DFT results

bare NiAl(110), surface Ni atom (bonded to 6 Al and 4 Ni, and to I of the adsorbate; 0.2 Å below the adsorbate-free surface's top heavy atom; one of 3 alike) beside reacted TiI4 (split into I3Ti (on Ni) and I (on Al and Ni)), coverage 1.08 per nm² by r²SCAN ΔSCF on r²SCAN+rVV10 geometries (remark: its lab check passed, but had no case like this; other products may be lower) => nickel 2p3/2 electron binding energy below the Fermi level after calibration against a single experimental peak 852.63 eV, ΔBE(Ni 2p3/2) vs. the substrate peak -0.25 eV, ΔBE_initial(Ni 2p3/2) vs. substrate peak -0.33 eV, Ni 2p3/2 core-level shift from the substrate line (final-state part only) 0.08 eV
clean NiSi(010) slab (Miller indices referred to the Pnma cell with b shortest), surface Ni atom (bonded to 4 Si, and to Mo of the adsorbate; 0.1 Å above the adsorbate-free surface's top heavy atom) beside reacted Mo(CO)6 (split into C5MoO5 (on Ni and Si) and CO (on Ni)), coverage 0.89 × 10¹⁴ cm⁻² by r²SCAN ΔSCF on r²SCAN+rVV10 geometries (remark: its lab check passed, but had no case like this; the thin slab distorts; the surface is metastable, as it has a lower form; its calibration, in a metal, may not carry over; other products may be lower) => nickel 2p3/2 electron binding energy below the Fermi level after calibration against a single experimental peak 852.94 eV